First-principles data

r²SCAN with half a core hole gives an O atom (neighbours Ga at 1.87 Å (which has 4 O), Zn at 1.89 Å (4 O), In at 2.06 Å (5 O); 3.23 Å from the defect) at an O vacancy (charge 0; the missing O was bonded to 1 Ga and 3 Zn; nearest metals Zn at 1.7 Å, Ga at 1.8 Å, Zn at 2.2 Å, Zn at 3.3 Å and Zn at 3.5 Å) in underdense amorphous InGaZnO4 of density 5.53 g/cm³ (spectral broadening 1 eV, measured ZnO peak used as the energy calibration standard) (remark: such values missed their lab check; a learned potential made the glass) an E_onset (O K-edge, σ = 0.25 Mb) of 531.30 eV, an O K-edge XAS centroid (528–548 eV) of 538.82 eV, an O K-edge NEXAFS peak position (1st of 4) of 532.8 eV, an O K-edge absorption peak energy (2nd of 4 peaks) of 535.0 eV, an O K-edge absorption peak energy (3rd of 4 peaks) of 538.7 eV and an O K-edge NEXAFS peak position (4th of 4) of 546.9 eV.
LAK with a full core hole on r²SCAN geometries gives an O atom (neighbours Zn at 2.06 Å (which has 4 O), In at 2.17 Å (5 O), In at 2.22 Å (6 O), In at 2.33 Å (5 O); 2.49 Å from the defect) at an O vacancy (charge 0; the missing O was bonded to 3 In and 1 Zn; nearest metals In at 2.1 Å, Zn at 2.1 Å, In at 2.1 Å, In at 2.4 Å and In at 3.8 Å) in amorphous In-Zn-O with In:Zn = 5:1 (spectral broadening 1 eV, measured ZnO peak used as the energy calibration standard) (remark: such values missed their lab check; a learned potential made the glass; it may ionize in a larger cell) an E_onset (O K-edge, σ = 0.25 Mb) of 531.28 eV, an O K-edge XAS centroid (528–548 eV) of 537.75 eV, an O K-edge NEXAFS peak position (1st of 2) of 533.2 eV and an O K-edge absorption peak energy (2nd of 2 peaks) of 538.1 eV.
r²SCAN with a full core hole gives an O atom (neighbours Ga at 1.80 Å (which has 4 O), Ga at 1.85 Å (5 O), Ga at 1.88 Å (5 O)) in amorphous Ga-Zn-O with Ga:Zn = 5:1 (quenched structure 4, no defects, broadening of 1 eV, energy axis shifted so the ZnO peak matches experiment) (remark: such values missed their lab check; a learned potential made the glass) an E_onset (O K-edge, σ = 0.25 Mb) of 532.98 eV, an O K-edge XAS centroid (528–548 eV) of 539.57 eV, an O K-edge NEXAFS peak position (1st of 3) of 534.7 eV, an O K-edge absorption peak energy (2nd of 3 peaks) of 538.2 eV and an O K-edge absorption peak energy (3rd of 3 peaks) of 540.9 eV.
r²SCAN with half a core hole predicts that an O atom (neighbours Ga at 1.87 Å (which has 3 O), Ga at 1.88 Å (5 O), Ga at 1.98 Å (5 O); 3.06 Å from the defect) at an O vacancy (charge 0; the missing O was bonded to 3 Ga; nearest metals Ga at 1.4 Å, Ga at 1.6 Å, Ga at 2.0 Å, Zn at 3.4 Å and Ga at 3.5 Å) in amorphous Ga-Zn-O with Ga:Zn = 2:1 (spectral broadening 1 eV, measured ZnO peak used as the energy calibration standard) (remark: such values missed their lab check; a learned potential made the glass) has an E_onset (O K-edge, σ = 0.25 Mb) of 531.70 eV, an O K-edge XAS centroid (528–548 eV) of 539.42 eV, an O K-edge NEXAFS peak position (1st of 4) of 536.2 eV, an O K-edge absorption peak energy (2nd of 4 peaks) of 538.4 eV, an O K-edge absorption peak energy (3rd of 4 peaks) of 540.9 eV and an O K-edge NEXAFS peak position (4th of 4) of 546.0 eV.
r²SCAN with a full core hole predicts that an O atom (neighbours Ga at 1.90 Å (which has 4 O), Ga at 1.98 Å (4 O), Ga at 2.01 Å (4 O); 1.87 Å from the defect) at an O vacancy (charge +2; the missing O was bonded to 3 Ga; nearest metals Ga at 1.8 Å, Ga at 1.9 Å, Ga at 3.3 Å, Ga at 3.5 Å and Ga at 3.6 Å) in amorphous In-Ga-O with In:Ga = 1:5 (spectral broadening 1 eV, measured ZnO peak used as the energy calibration standard) (remark: such values missed their lab check; a learned potential made the glass; includes a lasting rearrangement of the glass) has an E_onset (O K-edge, σ = 0.25 Mb) of 532.33 eV, an O K-edge XAS centroid (528–548 eV) of 538.66 eV, an O K-edge NEXAFS peak position (1st of 4) of 533.4 eV, an O K-edge absorption peak energy (2nd of 4 peaks) of 537.3 eV, an O K-edge absorption peak energy (3rd of 4 peaks) of 542.0 eV and an O K-edge NEXAFS peak position (4th of 4) of 546.3 eV.
r²SCAN with a full core hole gives an O atom (neighbours Ga at 1.80 Å (which has 4 O), Zn at 1.94 Å (4 O), In at 2.09 Å (5 O)) in amorphous In-Ga-Zn oxide (In:Ga:Zn = 1:4:1) (defect-free, quenched sample 5, 1 eV broadening, energy scale calibrated to ZnO's measured peak) (remark: such values missed their lab check; a learned potential made the glass) an E_onset (O K-edge, σ = 0.25 Mb) of 532.18 eV, an O K-edge XAS centroid (528–548 eV) of 538.62 eV, an O K-edge NEXAFS peak position (1st of 3) of 534.4 eV, an O K-edge absorption peak energy (2nd of 3 peaks) of 538.1 eV and an O K-edge absorption peak energy (3rd of 3 peaks) of 540.8 eV.
r²SCAN with a full core hole predicts that an O atom (neighbours Ga at 1.88 Å (which has 5 O), Ga at 1.91 Å (5 O), In at 2.20 Å (6 O), In at 2.46 Å (6 O)) in amorphous In-Ga oxide (In:Ga = 2:1) (defect-free, quenched sample 7, 1 eV broadening, energy scale calibrated to ZnO's measured peak) (remark: such values missed their lab check; a learned potential made the glass) has an E_onset (O K-edge, σ = 0.25 Mb) of 532.43 eV, an O K-edge XAS centroid (528–548 eV) of 538.95 eV, an O K-edge NEXAFS peak position (1st of 3) of 534.2 eV, an O K-edge absorption peak energy (2nd of 3 peaks) of 538.8 eV and an O K-edge absorption peak energy (3rd of 3 peaks) of 541.9 eV.
r²SCAN with half a core hole gives an O atom (neighbours Zn at 1.99 Å (which has 4 O), In at 2.10 Å (5 O), In at 2.15 Å (5 O)) in amorphous In-Zn-O with In:Zn = 2:1 (quenched structure 1, no defects, broadening of 1 eV, energy axis shifted so the ZnO peak matches experiment) (remark: such values missed their lab check; a learned potential made the glass) an E_onset (O K-edge, σ = 0.25 Mb) of 530.71 eV, an O K-edge XAS centroid (528–548 eV) of 538.30 eV, an O K-edge NEXAFS peak position (1st of 4) of 533.2 eV, an O K-edge absorption peak energy (2nd of 4 peaks) of 535.7 eV, an O K-edge absorption peak energy (3rd of 4 peaks) of 539.3 eV and an O K-edge NEXAFS peak position (4th of 4) of 546.3 eV.
r²SCAN with half a core hole predicts that an O atom (neighbours Ga at 1.93 Å (which has 5 O), Ga at 1.95 Å (4 O), Zn at 2.01 Å (4 O), Zn at 2.22 Å (4 O); 2.64 Å from the defect) at an O vacancy (charge 0; the missing O was bonded to 1 Ga and 3 Zn; nearest metals Zn at 1.4 Å, Zn at 1.8 Å, Zn at 2.1 Å, Ga at 2.2 Å and Ga at 3.5 Å) in amorphous Ga-Zn oxide (Ga:Zn = 1:1) (1 eV broadening, energy scale calibrated to ZnO's measured peak) (remark: such values missed their lab check; a learned potential made the glass) has an E_onset (O K-edge, σ = 0.25 Mb) of 531.94 eV, an O K-edge XAS centroid (528–548 eV) of 539.27 eV, an O K-edge NEXAFS peak position (1st of 3) of 534.3 eV, an O K-edge absorption peak energy (2nd of 3 peaks) of 539.6 eV and an O K-edge absorption peak energy (3rd of 3 peaks) of 542.4 eV.
r²SCAN with a full core hole predicts that an O atom (neighbours Ga at 1.83 Å (which has 4 O), Zn at 1.92 Å (4 O), In at 2.09 Å (6 O)) in amorphous indium gallium zinc oxide with an atomic ratio of In:Ga:Zn = 2:3:1 (quenched structure 7, no defects, broadening of 1 eV, energy axis shifted so the ZnO peak matches experiment) (remark: such values missed their lab check; a learned potential made the glass) has an E_onset (O K-edge, σ = 0.25 Mb) of 532.22 eV, an O K-edge XAS centroid (528–548 eV) of 538.52 eV, an O K-edge NEXAFS peak position (1st of 2) of 534.0 eV and an O K-edge absorption peak energy (2nd of 2 peaks) of 536.6 eV.
r²SCAN with a full core hole gives an O atom (neighbours Ga at 1.82 Å (which has 4 O), Ga at 1.91 Å (4 O), Ga at 2.00 Å (5 O)) in Ga2O3 with an amorphous structure (quenched structure 5, no defects, broadening of 1 eV, energy axis shifted so the ZnO peak matches experiment) (remark: such values missed their lab check; a learned potential made the glass) an E_onset (O K-edge, σ = 0.25 Mb) of 532.37 eV, an O K-edge XAS centroid (528–548 eV) of 538.92 eV, an O K-edge NEXAFS peak position (1st of 3) of 534.0 eV, an O K-edge absorption peak energy (2nd of 3 peaks) of 537.9 eV and an O K-edge absorption peak energy (3rd of 3 peaks) of 542.4 eV.